First-principles data

1. wurtzite indium nitride, Ge_In defect, charge +1, no free-carrier scattering, 1e20 defects/cm³: HSE06 (partly with r2SCAN force constants) + T-matrix and Boltzmann transport (remark: the same calculation in r2SCAN missed its lab check on dopants that give free carriers; the defect's scattering is probably a little low) ⟨τ_ph-def⁻¹⟩ at 0.5 THz (IFC perturbation only) 0.0070 ns⁻¹, ⟨τ_ph-def⁻¹⟩ at 1 THz (IFC perturbation only) 0.11 ns⁻¹, ⟨τ_ph-def⁻¹⟩ at 1.5 THz (IFC perturbation only) 0.58 ns⁻¹, ⟨τ_ph-def⁻¹⟩ at 2 THz (IFC perturbation only) 2.0 ns⁻¹, ⟨τ_ph-def⁻¹⟩ at 3 THz (IFC perturbation only) 22 ns⁻¹, ⟨τ_ph-def⁻¹⟩ at 4 THz (IFC perturbation only) 35 ns⁻¹
2. cyclo[CH2CH2CH2CHCH] adsorbed on Mo(321): detailed balance with unit sticking on r2SCAN+rVV10//rev-vdW-DF2 (remark: the same calculation in rev-vdW-DF2 missed its lab check on binding energies) log10 of the rate constant for desorption in s⁻¹ at 200 °C -5.6, log10 of the rate constant for desorption in s⁻¹ at 300 °C -1.6, log10 of the rate constant for desorption in s⁻¹ at 400 °C 1.2